orthorhombic TaTi2CoSi4 in Pmmm / DFT (PBE) / DOS within ~0.2 eV of EF: 0.848 states/eV per atom
tetragonal TiWO5 in I4mm / DFT (PBEsol) (remark: doubtful) / hole effective mass (harmonic mean over directions): 1.400 m0
L12 YAl3 / DFT (PBEsol) / DOS within ~0.2 eV of EF: 0.315 states/eV per atom / average vF: 7.796 10⁵ m/s / G_Hill: 65.59 GPa / polycrystalline Young's modulus (Hill): 155.1 GPa / C11: 165.1 GPa / C12: 39.38 GPa
Co2Ni3Si10 in R-3m, +1.6% biaxial strain in the (0001) plane / GFN1-xTB (tight binding) / E_strain: 4.048 meV per atom / avg. in-plane stress (+ = tension): 2.637 GPa
monoclinic Cd3In2GeO8 in Cm / SevenNet-0 (machine-learned potential) / wavenumber of the lowest-lying optical phonon at the Brillouin zone centre (negative if imaginary): 46.94 cm^-1
rhombohedral ordered HgS0.2Te0.8 in R3m / DFT (PBEsol) / average volume per atom: 33 Å³/atom
B12GeC2 in Cm / DFT (PBE) / calculated bandgap energy: 2.3 eV
orthorhombic HfVTi2O8 in Cmmm / DFT (PBEsol) / maximum local spin moment: 0.863 μ_B
orthorhombic CoAgSi2 in Pmn21, at 6 GPa / vdW-DF-C09 / average volume per atom: 14 Å³/atom
orthorhombic Ta2AuAg in Pmmm / WC / DOS within ~0.2 eV of EF: 0.783 states/eV per atom / average vF: 4.797 10⁵ m/s
HfSiC2 in R3m, +3.38% shear strain between [11-20] and [1-100] / DFT-LDA / wavenumber of the lowest-lying optical phonon at the Brillouin zone centre (negative if imaginary): 121.6 cm^-1
orthorhombic W2MoGeSi5 in Fmm2, +2.4% biaxial strain in the (001) plane, other dimensions held / DFT-LDA / ⟨dNN⟩: 2.586 Å / smallest first-neighbour distance of germanium: 2.589 Å / maximum first-shell bond length around germanium: 2.699 Å